First-principles data

Calculations on CrInS5Zn2 (Pc, #7) with r2SCAN+rVV10 yield a computed minimum vertical gap between the valence and conduction bands of 1.58 eV. Calculations on Co7Pt (Fm-3m) with r2SCAN yield an enthalpy of formation of 0.0 eV/atom. With r2SCAN, we obtain for CrGe3 (P6/mmm, #191) a magnetic moment of 0.0 μB per atom. Calculations on Cu3Be2O5 (C2) with r2SCAN+U yield a ρ_calc of 5.25 g/cm^3 and an energy above the convex hull of competing phases of 224 meV per atom.